Calculated properties

InAl3As3Sb in Cm, (010) surface, 6.3 Å film
functional: HISS
electron affinity: 4.7 eV